Computed values

Crystal  Space group  System  Theory  Result
h-BN  -  B-Mg pair (B_N–Mg_B)  hybrid DFT (HSE06)  double donor level (2+/+) above E_v 2.09 eV; double donor level (2+/+) below E_c 3.46 eV; donor level (+/0) above E_v 2.64 eV; donor level (+/0) below E_c 2.91 eV; acceptor level (0/-) above E_v 2.91 eV; acceptor level (0/-) below E_c 2.64 eV
InS  Pnnm  S vacancy  DD-RSH-CAM  transition level (2+/0) above E_v 1.32 eV; transition level (2+/0) below E_c 1.08 eV; acceptor level (0/-) above E_v 1.91 eV; acceptor level (0/-) below E_c 0.50 eV; double acceptor level (-/2-) above E_v 2.09 eV; double acceptor level (-/2-) below E_c 0.32 eV